Computed values

compound & space group & theory & result \\
\hline
hexagonal Au5Mn & P-62m & r²SCAN & free-carrier plasma frequency 5.89 eV; rms band velocity at the Fermi level 8.60 ×10⁵ m/s; figure of merit ρ0λ 12.8 ×10⁻¹⁶ Ω m²; min. plasma freq. 5.49 eV; ħω_p (max) 6.62 eV; ρ0λ along the best axis 10.7 ×10⁻¹⁶ Ω m² \\
tetragonal SnNbY & P4/nmm & r²SCAN & free-carrier plasma frequency 3.39 eV; rms band velocity at the Fermi level 5.15 ×10⁵ m/s; figure of merit ρ0λ 23.6 ×10⁻¹⁶ Ω m²; min. plasma freq. 2.16 eV; ħω_p (max) 3.86 eV; ρ0λ along the best axis 18.9 ×10⁻¹⁶ Ω m² \\
NiPdCuAl & F-43m & r²SCAN & free-carrier plasma frequency 6.66 eV; rms band velocity at the Fermi level 6.50 ×10⁵ m/s; figure of merit ρ0λ 7.69 ×10⁻¹⁶ Ω m² \\
tetragonal ordered Hf0.25Zr0.75Pd3 & P4/mmm & r²SCAN & free-carrier plasma frequency 2.46 eV; rms band velocity at the Fermi level 3.67 ×10⁵ m/s; figure of merit ρ0λ 40.2 ×10⁻¹⁶ Ω m²; min. plasma freq. 2.21 eV; ħω_p (max) 2.57 eV; ρ0λ along the best axis 36.9 ×10⁻¹⁶ Ω m² \\
tetragonal Al3Ag4MgSr2 & P-4m2 & r²SCAN & free-carrier plasma frequency 5.09 eV; rms band velocity at the Fermi level 6.33 ×10⁵ m/s; figure of merit ρ0λ 12.9 ×10⁻¹⁶ Ω m²; min. plasma freq. 4.61 eV; ħω_p (max) 5.32 eV; ρ0λ along the best axis 11.3 ×10⁻¹⁶ Ω m² \\
Pt2BiTe & P-6m2 & r²SCAN & free-carrier plasma frequency 5.34 eV; rms band velocity at the Fermi level 6.52 ×10⁵ m/s; figure of merit ρ0λ 12.0 ×10⁻¹⁶ Ω m²; min. plasma freq. 5.24 eV; ħω_p (max) 5.40 eV; ρ0λ along the best axis 11.9 ×10⁻¹⁶ Ω m² \\
YMg2Zn & F-43m & r²SCAN & free-carrier plasma frequency 5.02 eV; rms band velocity at the Fermi level 7.32 ×10⁵ m/s; figure of merit ρ0λ 14.6 ×10⁻¹⁶ Ω m² \\
cubic Hf2AgS4 & Fd-3m & r²SCAN & free-carrier plasma frequency 2.97 eV; rms band velocity at the Fermi level 3.87 ×10⁵ m/s; figure of merit ρ0λ 23.5 ×10⁻¹⁶ Ω m² \\
hexagonal Ga3PdY3Ge2 & P-62m & r²SCAN & free-carrier plasma frequency 3.36 eV; rms band velocity at the Fermi level 4.74 ×10⁵ m/s; figure of merit ρ0λ 22.0 ×10⁻¹⁶ Ω m²; min. plasma freq. 3.35 eV; ħω_p (max) 3.36 eV; ρ0λ along the best axis 20.1 ×10⁻¹⁶ Ω m² \\
MgAg2Ga2 & I4/mmm & r²SCAN & free-carrier plasma frequency 7.53 eV; rms band velocity at the Fermi level 11.0 ×10⁵ m/s; figure of merit ρ0λ 9.96 ×10⁻¹⁶ Ω m²; min. plasma freq. 5.84 eV; ħω_p (max) 8.24 eV; ρ0λ along the best axis 8.51 ×10⁻¹⁶ Ω m² \\
tetragonal Zn2Ni5Si & I4/mmm & r²SCAN & free-carrier plasma frequency 4.86 eV; rms band velocity at the Fermi level 4.48 ×10⁵ m/s; figure of merit ρ0λ 9.98 ×10⁻¹⁶ Ω m²; min. plasma freq. 4.30 eV; ħω_p (max) 5.82 eV; ρ0λ along the best axis 7.53 ×10⁻¹⁶ Ω m² \\
tetragonal Y2AsSe & P4/mmm & r²SCAN & free-carrier plasma frequency 4.81 eV; rms band velocity at the Fermi level 8.30 ×10⁵ m/s; figure of merit ρ0λ 18.0 ×10⁻¹⁶ Ω m²; min. plasma freq. 4.73 eV; ħω_p (max) 4.95 eV; ρ0λ along the best axis 17.6 ×10⁻¹⁶ Ω m² \\
orthorhombic ZrCuCsTeS2 & Cmcm & r2SCAN+rVV10 & free-carrier plasma frequency 0.32 eV; rms band velocity at the Fermi level 1.97 ×10⁵ m/s; min. plasma freq. 0.05 eV; ħω_p (max) 0.48 eV; ρ0λ along the best axis 508 ×10⁻¹⁶ Ω m² \\
tetragonal Au4MnHf & P4/mmm & r²SCAN & free-carrier plasma frequency 4.45 eV; rms band velocity at the Fermi level 6.25 ×10⁵ m/s; figure of merit ρ0λ 16.5 ×10⁻¹⁶ Ω m²; min. plasma freq. 3.77 eV; ħω_p (max) 4.76 eV; ρ0λ along the best axis 14.6 ×10⁻¹⁶ Ω m² \\
tetragonal ZnCu2Pd9 & P4/mmm & r²SCAN & free-carrier plasma frequency 5.87 eV; rms band velocity at the Fermi level 4.12 ×10⁵ m/s; figure of merit ρ0λ 7.26 ×10⁻¹⁶ Ω m²; min. plasma freq. 5.63 eV; ħω_p (max) 5.99 eV; ρ0λ along the best axis 7.05 ×10⁻¹⁶ Ω m² \\
tetragonal Sn3AlZn4Sr2 & P-4m2 & r²SCAN & free-carrier plasma frequency 4.30 eV; rms band velocity at the Fermi level 8.51 ×10⁵ m/s; figure of merit ρ0λ 25.0 ×10⁻¹⁶ Ω m²; min. plasma freq. 1.70 eV; ħω_p (max) 5.12 eV; ρ0λ along the best axis 18.1 ×10⁻¹⁶ Ω m² \\
trigonal Ir2ScO6 & P-31m & r²SCAN & free-carrier plasma frequency 1.66 eV; rms band velocity at the Fermi level 1.60 ×10⁵ m/s; figure of merit ρ0λ 29.7 ×10⁻¹⁶ Ω m²; min. plasma freq. 0.45 eV; ħω_p (max) 2.01 eV; ρ0λ along the best axis 20.4 ×10⁻¹⁶ Ω m² \\
tetragonal Ga4Au3Sr2Ge & P-4m2 & r²SCAN & free-carrier plasma frequency 4.70 eV; rms band velocity at the Fermi level 6.61 ×10⁵ m/s; figure of merit ρ0λ 15.4 ×10⁻¹⁶ Ω m²; min. plasma freq. 2.92 eV; ħω_p (max) 5.38 eV; ρ0λ along the best axis 12.0 ×10⁻¹⁶ Ω m² \\
tetragonal SnIn6Ca & P4/mmm & r²SCAN & free-carrier plasma frequency 6.47 eV; rms band velocity at the Fermi level 9.61 ×10⁵ m/s; figure of merit ρ0λ 12.0 ×10⁻¹⁶ Ω m²; min. plasma freq. 6.35 eV; ħω_p (max) 6.72 eV; ρ0λ along the best axis 11.3 ×10⁻¹⁶ Ω m² \\
tetragonal CuRu5Nb2B2 & P4/mbm & r²SCAN & free-carrier plasma frequency 3.35 eV; rms band velocity at the Fermi level 2.84 ×10⁵ m/s; figure of merit ρ0λ 14.1 ×10⁻¹⁶ Ω m²; min. plasma freq. 2.64 eV; ħω_p (max) 4.43 eV; ρ0λ along the best axis 8.20 ×10⁻¹⁶ Ω m² \\
monoclinic Ga3NiCo & P2/m & r²SCAN & free-carrier plasma frequency 4.03 eV; rms band velocity at the Fermi level 4.58 ×10⁵ m/s; figure of merit ρ0λ 16.1 ×10⁻¹⁶ Ω m²; min. plasma freq. 3.76 eV; ħω_p (max) 4.20 eV; ρ0λ along the best axis 14.5 ×10⁻¹⁶ Ω m² \\
La2Pd3InSn4 & P-4m2 & r²SCAN & free-carrier plasma frequency 4.04 eV; rms band velocity at the Fermi level 6.31 ×10⁵ m/s; figure of merit ρ0λ 20.2 ×10⁻¹⁶ Ω m²; min. plasma freq. 2.71 eV; ħω_p (max) 4.56 eV; ρ0λ along the best axis 16.2 ×10⁻¹⁶ Ω m² \\
orthorhombic Pt3Ir2Rh3 & Immm & r²SCAN & free-carrier plasma frequency 7.17 eV; rms band velocity at the Fermi level 4.76 ×10⁵ m/s; figure of merit ρ0λ 4.98 ×10⁻¹⁶ Ω m²; min. plasma freq. 6.65 eV; ħω_p (max) 7.42 eV; ρ0λ along the best axis 4.62 ×10⁻¹⁶ Ω m² \\
monoclinic Cu4PdMn & C2/m & r²SCAN & free-carrier plasma frequency 6.36 eV; rms band velocity at the Fermi level 7.84 ×10⁵ m/s; figure of merit ρ0λ 10.2 ×10⁻¹⁶ Ω m²; min. plasma freq. 5.74 eV; ħω_p (max) 7.00 eV; ρ0λ along the best axis 8.52 ×10⁻¹⁶ Ω m² \\
monoclinic Ti8CuN4 & C2/m & r²SCAN & free-carrier plasma frequency 2.39 eV; rms band velocity at the Fermi level 2.28 ×10⁵ m/s; figure of merit ρ0λ 20.6 ×10⁻¹⁶ Ω m²; min. plasma freq. 1.64 eV; ħω_p (max) 3.38 eV; ρ0λ along the best axis 10.8 ×10⁻¹⁶ Ω m² \\
Y2Pd2Sn & Cmmm & r²SCAN & free-carrier plasma frequency 4.50 eV; rms band velocity at the Fermi level 6.30 ×10⁵ m/s; figure of merit ρ0λ 16.4 ×10⁻¹⁶ Ω m²; min. plasma freq. 3.18 eV; ħω_p (max) 5.26 eV; ρ0λ along the best axis 13.3 ×10⁻¹⁶ Ω m² \\
TiNbZnIn & Pmmm & r²SCAN & free-carrier plasma frequency 4.06 eV; rms band velocity at the Fermi level 4.52 ×10⁵ m/s; figure of merit ρ0λ 14.8 ×10⁻¹⁶ Ω m²; min. plasma freq. 3.07 eV; ħω_p (max) 4.50 eV; ρ0λ along the best axis 13.0 ×10⁻¹⁶ Ω m² \\
orthorhombic CoWSi & Pnma & r²SCAN & free-carrier plasma frequency 2.10 eV; rms band velocity at the Fermi level 2.14 ×10⁵ m/s; figure of merit ρ0λ 25.5 ×10⁻¹⁶ Ω m²; min. plasma freq. 1.97 eV; ħω_p (max) 2.20 eV; ρ0λ along the best axis 23.8 ×10⁻¹⁶ Ω m² \\
Nb2Pd8Pt & C2/m & r²SCAN & free-carrier plasma frequency 2.66 eV; rms band velocity at the Fermi level 2.47 ×10⁵ m/s; figure of merit ρ0λ 19.4 ×10⁻¹⁶ Ω m²; min. plasma freq. 2.41 eV; ħω_p (max) 2.85 eV; ρ0λ along the best axis 17.8 ×10⁻¹⁶ Ω m² \\
ScZr3 & Imm2 & r²SCAN & free-carrier plasma frequency 2.89 eV; rms band velocity at the Fermi level 3.17 ×10⁵ m/s; figure of merit ρ0λ 20.8 ×10⁻¹⁶ Ω m²; min. plasma freq. 2.12 eV; ħω_p (max) 3.43 eV; ρ0λ along the best axis 15.1 ×10⁻¹⁶ Ω m² \\
CaYMgAl & F-43m & r²SCAN & free-carrier plasma frequency 2.80 eV; rms band velocity at the Fermi level 4.44 ×10⁵ m/s; figure of merit ρ0λ 29.3 ×10⁻¹⁶ Ω m² \\
rhombohedral Al3Pd4Ca & R-3m & r²SCAN & free-carrier plasma frequency 5.79 eV; rms band velocity at the Fermi level 7.74 ×10⁵ m/s; figure of merit ρ0λ 12.2 ×10⁻¹⁶ Ω m²; min. plasma freq. 4.92 eV; ħω_p (max) 6.18 eV; ρ0λ along the best axis 11.1 ×10⁻¹⁶ Ω m² \\